Crystal	Symmetry	Case	Functional	Remark	Result
Nb$_{2}$TaMo	Fm-3m	on the lattice of Nb2WMo	r²SCAN	-	bulk modulus 231 GPa
Sr3TiFe2O9	P4/mmm	-	r²SCAN	-	lattice constant a 3.865 Å; lattice constant c 11.58 Å; density 5.436 g/cm³; mean distance to the nearest neighbour 2.081 Å
CsClF$_{6}$	R-3	-	GGA-PBEsol	-	median energy of the optical transitions 6.755 eV
Te2SbAsCl2	Cm	-	r²SCAN+D3(BJ)	-	mean electron mass 0.25 electron masses
CoNi$_{7}$	Fm-3m	-1% biaxial strain in the (001) plane	GGA-PBEsol	-	volume 10.3 Å³ per atom
AlB$_{2}$N$_{3}$	C2/m	-	r²SCAN+rVV10	-	mean electron mass 0.47 electron masses
BaScP$_{2}$O$_{8}$	P-3m1	-	PBEsol+SOC	-	calculated band gap 0.00 eV
Ti$_{2}$Pt$_{3}$S$_{3}$Se$_{7}$	P3m1	-	r²SCAN+D3(BJ)	-	energy of formation -0.81 eV per atom
tetragonal CaTiO$_{3}$ perovskite	-	-1.5% uniaxial strain along [001]	r²SCAN	doubtful	mean electron mass 0.80 electron masses
Hg$_{5}$ZnS$_{2}$Te$_{4}$	P3m1	-1% uniaxial strain along [1-100]	r²SCAN	-	energy relative to the unstrained cell 0.326 meV/atom; uniaxial stress, positive in tension -0.361 GPa
BaSrLi2Sb2	P-3m1	-	SCAN	doubtful: it includes the strain energy of another functional's geometry	energy of formation -1.07 eV per atom
SnPSe	Pnna	-3% biaxial strain in the (001) plane, other dimensions held	r²SCAN	-	calculated band gap 1.49 eV
TiSeTe	P2$_{1}$/m	-	r²SCAN+D3(BJ)	-	energy of formation -1.06 eV per atom
Mn$_{14}$VCo	P4/mmm	-	MACE-MPA-0 (machine-learned potential)	-	elastic constant C44 95.98 GPa; Poisson's ratio (Hill average) 0.375; longitudinal speed of sound in a polycrystal 4.437 km/s; transverse speed of sound in a polycrystal 1.985 km/s; elastic Debye temperature 296.5 K
Nb$_{3}$WTi$_{2}$C$_{6}$	C2/m	-	r²SCAN	-	density of states within about 0.4 eV of the Fermi level 0.334 states/eV per atom
GeC	P6$_{3}$/mmc	-	HSEsol	-	calculated band gap 1.00 eV